Computed values

compound; space group; system; method; remark; result
C replacing O in the W(110) / a-Al₂O₃ / W(110) stack with 6.2 O atoms per nm² in excess; -; 1.2 Å from the outermost electrode layer at interface 1, site with 1 Al + 3 W nearest neighbours, areal density 8.8×10¹³ cm⁻²; DFT (r2SCAN); "one site in one model; unstable Bader basins"; "ΔN_Bader of the electrode due to the defect (positive for electrons gained) -0.32; net Bader charge of the C atom -1.79 e"
vacuum-separated Hf₀.₅Zr₀.₅O₂ (111) slab containing 5 cation layers and constructed from the monoclinic structure (space group P21/c); -; interleaved Hf and Zr planes, top and bottom surfaces each with 1 H₂O adsorbed per 49 Å² cell; r2SCAN+rVV10; "not checked against measurements; sensitive to the arrangement of H; the k-mesh can miss a band edge"; "ionization energy of the surface with the higher vacuum level 7.04 eV; ionization energy of the surface with the lower vacuum level 7.01 eV; EA (higher-vacuum-level surface) 2.67 eV; electron affinity relative to the lower of the film's two vacuum levels 2.65 eV; calculated band gap (counting any surface states) 4.37 eV"
SiN adsorbed on Al/Sc-terminated Al3Sc(111); -; -; RPBE//rev-vdW-DF2; the same calculation in rev-vdW-DF2 missed its lab check; E_form (ref. NH₃(g), SiH₄(g), H₂(g)) 0.08 eV
non-crystalline HfO₂ carrying 6.7 OH per nm² of surface; -; "C atom (bonded to 2 H and 2 C; 0.3 Å above the adsorbate-free surface's top heavy atom) of intact adsorbed BuSH, adsorbed at a surface density of 0.84 × 10¹⁴ per cm²"; r2SCAN+rVV10; one small patch, and a learned potential made the glass; "d_C-H 1.10 Å; bonded C–C distance 1.52 Å"
TiAlN₂; I4₁/amd; F interstitial, most stable site, F takes a site of N and pushes that atom out, F next to 2 Al and 3 Ti and 1 N, host N displaced off the lattice sites, F taken from HF with release of H2; RPBE on rescaled r2SCAN geometries; not checked against measurements; "energy of solution ΔE_sol (ZPE not included) 4.65 eV; dissolution energy with r2SCAN zero-point correction 4.60 eV"
a-InGaZnO₄ (low density, 5.53 g/cc); -; "In atom (neighbours O at 2.04, 2.17, 2.28, 2.45 and 2.47 Å; nearest metal Zn at 2.80 Å; 2.12 Å from the defect) with the most spin in its sphere at an O vacancy holding one H (charge 0; as H on metal; the missing O was bonded to 1 In and 2 Zn; nearest metals Zn at 1.3 Å, Zn at 2.1 Å, In at 2.1 Å, Ga at 3.1 Å and Zn at 3.7 Å)"; LAK on r2SCAN geometries; "a learned potential made the glass; it may ionize in a larger cell; this form is never the stable one in HSE06"; "atomic s spin population ρs in the PAW sphere 0.135 electrons; p component of the local spin magnetization in the PAW sphere 0.067 electrons; on-site d spin population (PAW sphere) 0.002 electrons"
MoOI₃* → MoOI₂* + I* on Mo(110) precovered with 8.0 O/nm²; -; lateral cell area: 1.12 nm²; optB88-vdW//rev-vdW-DF2; "this method puts whole depositions too far uphill; the layer rearranges into a higher form than its reference, and a lower one may exist"; energy of reaction with all species adsorbed separately -0.13 eV
noncrystalline SiO₂ surface with 4.1 OH per 100 Å²; -; "etch step (*O)SiF3 + CH3F(g) → *OCH3 + SiF4(g) (CH3F breaking the last Si-O back bond; once the site has reacted with 2 HF), four-coordinate Si site, Si-F = 1.56/1.57/1.57 Å and Si-O = 1.60 Å in the initial state, 1.60 Å bond dissociates, 1.45 nm² periodic cell"; transition-state theory on HSE06-D3(BJ)//r2SCAN+rVV10 with a CCSD(T) cluster correction; "r2SCAN+rVV10 missed its lab check on barriers; one patch of a glass that a learned potential made; one site of one small amorphous model; the surface is metastable, as it has a lower form"; "log10 of the elementary-step rate per free surface site in s⁻¹ from the gas at p = 1 Torr and T = 25 °C -34.4; log10 of the elementary-step rate per free surface site in s⁻¹ from the gas at p = 1 Torr and T = 250 °C -18.9; log10 of the elementary-step rate per free surface site in s⁻¹ from the gas at p = 1 Torr and T = 600 °C -10.5; log10 k (k in s⁻¹, reaction from the adsorbed state, 25 °C) -29.5; log10 k (k in s⁻¹, reaction from the adsorbed state, 250 °C) -12.0; log10 k (k in s⁻¹, reaction from the adsorbed state, 600 °C) -2.7"
gaseous FeF(CO)2⁻; -; triplet, anion of: dicarbonylfluoroiron; ωB97X-D3(BJ); -; "q_Hirshfeld(Fe) 0.04 e; q_Hirshfeld(F) -0.43 e; Hirshfeld charge per carbonyl ligand -0.30 e; Hirshfeld ρs(Fe) 2.50; Hirshfeld ρs(F) 0.08; net spin population on each carbon monoxide ligand by Hirshfeld partitioning -0.29"
Hf₀.₅Zr₀.₅O₂ (Pca2₁) doped with Si at 6.25% of the cation sublattice; -; fully relaxed Hf₁₅Zr₁₅Si₂O₆₄ supercell, one special quasi-random structure; hybrid DFT (HSE06); "not checked against measurements; the polar phase is strongly distorted"; "cell length a 5.319 Å; lattice parameter b 5.028 Å; c 5.054 Å"
the gas-phase ion-pair formation e⁻ + Mo(CO)2(N2) → Mo(CO)2⁻ + N2⁺ + e⁻; -; -; CCSD(T)//ωB97X-D3(BJ); "not checked against measurements; some of this molecule's thresholds have a large triples correction"; 0 K thermochemical threshold energy 15.34 eV
Si-terminated NbSi₂(101̄2) surface with one Si atom at 1.9 Å depth replaced by As; -; -; RPBE on rescaled rev-vdW-DF2 geometries; the same calculation in rev-vdW-DF2 missed its lab check on pure metals; "substitutional incorporation energy (As source: gaseous AsH₃ minus 3/2 H₂, Si sink: crystalline Si) -0.10 eV; energy of segregation from the corresponding site 4.1 Å deep to this site (negative if favorable) -0.09 eV"
MoCl₅ + SiI₃ → MoCl₄ + SiClI₃ reaction with all species adsorbed on the Si-terminated (112) surface of the tetragonal phase of MoSi₂; -; -; optB88-vdW//rev-vdW-DF2; "the same calculation in rev-vdW-DF2 missed its lab check; close to its periodic image, so may depend on the cell's size; a much lower path may exist; only an estimate, as no saddle converged; further bonds break past the saddle"; activation barrier with respect to the separately adsorbed reactants 1.20 eV
the reaction Ru(cymene)(chd)(g) + 16 NH3(g) → Ru(s) + 16 HCN(g) + 27 H2(g); -; chd: 1,3-cyclohexadiene, cymene: p-cymene; rev-vdW-DF2; this method missed its lab check, putting depositions too far uphill; "ΔE_rxn (electronic) 35.49 eV; free energy of reaction, ΔGr, at 200 °C and a partial pressure of 1 bar for each gas 12.41 eV; free energy of reaction, ΔGr, at 300 °C and a partial pressure of 1 bar for each gas 8.91 eV; free energy of reaction, ΔGr, at 400 °C and a partial pressure of 1 bar for each gas 5.34 eV"
the reaction NH3* + O* → NH2* + OH* on Cu(111); -; -; r2SCAN+rVV10//rev-vdW-DF2; "the same calculation in rev-vdW-DF2 missed its lab check; a lower minimum lies just before the saddle"; activation barrier with respect to the separately adsorbed reactants 0.48 eV
B substituting for Si at the coincidence interface of C54 TiSi2(001) with Si-terminated 3C-SiC(111); -; 1 solute atom/0.59 nm², supercell matching 3:7 surface cells, rotation θ = 10.7°, ε(SiC) = 1.6%, 1%, with a < b < c; DFT (r2SCAN); "not checked against measurements; an idealized interface, with no sites tried inside the SiC"; energy to move a solute from a substitutional site in bulk TiSi₂ to the TiSi₂ fracture surface (negative if bound) -1.91 eV
hydroxylated m-ZrO₂(1̄11) with 4.5 bridging OH/nm²; -; reaction O-H* + Ru(chd)(CO)3 → O-Ru(CO)3(chd·H)* (Ru(chd)(CO)3 = tricarbonyl(1,3-cyclohexadiene)ruthenium), slab cell with a surface area of 1.33 nm²; rev-vdW-DF2//r2SCAN+rVV10; not checked against measurements; final-state energy with products adsorbed, relative to reactants at infinite separation -0.13 eV
layered hexagonal (held flat) AlN with Mg on 4.17% of the cation sites and O on 4.17% of the anion sites; -; stress-free, one quasi-random Al46Mg2N46O2 cell; DFT-PBEsol; not checked against measurements; "cell length a 3.308 Å; c 4.154 Å"
zinc-blende GaAs; F-43m; vacancy of As, charge 0, spin 1/2, about Cs symmetry, nucleus: As with 4 Ga at 2.45 to 2.46 Å, 6.28 Å from the atom with the most spin, mean of 2 alike; PBEsol on HSE06 geometries; "this charge is never the stable one; the isotropic part lacks core polarization; in a test radical the isotropic part was over 25% off the all-electron value"; "isotropic part of the ⁷⁵As hyperfine interaction 67.1 MHz; axial hyperfine interaction parameter b for ⁷⁵As (where A∥ = a + 2b) 4.97 MHz"
dissociative electron capture by Al(SH) in the gas phase to form Al⁻ and SH; -; -; CCSD(T)//ωB97X-D3(BJ); not checked against measurements; 0 K thermochemical threshold energy 3.46 eV
otherwise clean Si(001)-2×1 with one Sn atom in the nearest like top site not bonded to the site; -; reaction H* + H* → H2(g) (recombinative desorption) at neighbouring atoms of two dimers in one row (Si-H and Si-H), lateral cell area of 2.36 nm²; r2SCAN+rVV10; a bare dimer is flat rather than buckled in some state; "zero-point correction to the activation barrier -0.10 eV; zero-point energy correction to the reaction energy to the separated products -0.16 eV"
Ni on Te's site in free-standing monolayer 2H-MoTe2; -; -; r2SCAN+rVV10; such values missed their lab check; "ε(1-/2-) − Ev 1.64 eV; Ec − ε(1-/2-) -0.46 eV; vacuum-referenced (-1/-2) charge transition level -3.44 eV"
Ti; P6₃/mmc; C hopping between interstitial positions; RPBE on rescaled r2SCAN geometries; the same calculation in r2SCAN missed its lab check on diffusivities; "classical (001) in-plane migration barrier (no ZPE) 1.85 eV; ZPE-corrected (001) in-plane migration barrier (ZPE from r2SCAN) 1.81 eV"
cubic In₂O₃; -; complex formed by In-site Ge and a F interstitial, charge +1, spin 1/2, on the In site with 6 O at a mean 2.18 Å, about C1 symmetry, nucleus: O with 1 Ge at 2.00 Å and 3 In at 2.21 to 2.28 Å, 2.38 Å from the atom with the most spin; PBEsol on HSE06 geometries; a lower, rearranged state exists; "isotropic ¹⁷O hyperfine constant A_iso -17.4 MHz; ¹⁷O dipolar hyperfine coupling T (A∥ = a_iso + 2T) -29.8 MHz; CQ(¹⁷O) -2.80 MHz; ∫(ρ↑ − ρ↓) dV over the atom's Voronoi cell 0.184 electrons"